Computed values

r2SCAN+SOC gives trigonal Nb6CN5 (space group P-3m1) a mean atomic volume of 10.8 Å^3/atom. PBEsol gives luzonite-type In3GaAs4 (space group P-43m) a lowest zone-center optical phonon frequency (negative if imaginary) of 48.73 1/cm, an average lattice thermal conductivity at room temperature of 15.20 W/m·K and an average κL at room temperature (isotopically pure) of 15.23 W/m·K. Experimentally, Ga0.25In0.75As (alloy, F-43m) has a thermal conductivity of 0.08 W/(cm K) (polycrystal, 300 K). rev-vdW-DF2 gives TiW3B4 (space group Pmm2) (remark: doubtful: it includes the strain energy of another functional's geometry) an E_f of -0.60 eV atom⁻¹. LDA gives cubic zirconium disulfide (space group Fd-3m) (using the TiS2 cell parameters) a calculated band gap Eg of 0.00 eV. Experiment gives unstrained ZrS2 (phase not stated) a band gap of 1.68 eV (indirect). LAK gives CsZnP (space group P63/mmc) an average electron effective mass of 0.39 m₀. LDA gives tetragonal Hg2SnSiSb4 (space group I-4) a shear modulus (VRH average) of 22.98 GPa, a Hill-averaged Young's modulus of 59.94 GPa, an elastic stiffness c11 of 72.53 GPa, an elastic stiffness c12 of 40.49 GPa, an elastic stiffness c13 of 41.13 GPa and an elastic stiffness c33 of 69.22 GPa. PBEsol gives trigonal MoCdInF6 (space group P312) a mean atomic volume of 18.0 Å^3/atom. r²SCAN gives orthorhombic Co4AlGa2Ge (space group Pmmm) (remark: doubtful: two programs disagree under PBEsol) a density of 8.477 g/cm^3. TM predicts that tetragonal WNi6Zn (space group P4/mmm) (remark: doubtful: the cell isn't fully relaxed) has a D(E) averaged from about 0.2 eV below to about 0.2 eV above EF of 0.284 states/eV per atom. EV93 predicts that CaSrNF (space group R3m) (remark: doubtful) has a mh* (harmonic average over directions) of 4.389 m₀. r2SCAN+D3(BJ) predicts that rhombohedral ScSb3Se6 (space group R3m) has a mean atomic volume of 26.3 Å^3/atom. BEEF-vdW predicts that tetragonal Ta3Ni2 (space group I4/mmm) has an elastic stiffness c33 of 265.0 GPa, an elastic stiffness c44 of 95.98 GPa and a Poisson's ratio from the Hill-averaged bulk and shear moduli of 0.366.